DFT results

With transition-state theory on rev-vdW-DF2//r2SCAN+rVV10 (no better than guessing on published processes), we obtain for the initial uptake of MoF6 with no inhibitor on amorphous WO3 with 4.1 OH per nm² (a model of tungsten's native oxide) versus amorphous Si3N4 with 4.3 NH2 and 4.3 NH per nm² (precursor at 10 Pa) (remark: this method missed its lab check on sticking probabilities; first steps on ideal surfaces, not a film's selectivity; one patch of a glass that a learned potential made; the limits are for a further step that takes 1 s or no time; the slab has a lower form; this approach missed its lab check on selectivity; uptake on oxidised W may be too high) a lower limit of log10 of the uptake rate on oxidised W over that on Si3N4 (250 °C) of -7.9, a lower limit of log10 of the uptake rate on oxidised W over that on Si3N4 (400 °C) of -5.9, a lower limit of log10 of the uptake rate on oxidised W over that on Si3N4 (550 °C) of -4.6, a upper limit of log10 of the uptake rate on oxidised W over that on Si3N4 (250 °C) of 2.0, a upper limit of log10 of the uptake rate on oxidised W over that on Si3N4 (400 °C) of 2.1 and a upper limit of log10 of the uptake rate on oxidised W over that on Si3N4 (550 °C) of 2.1.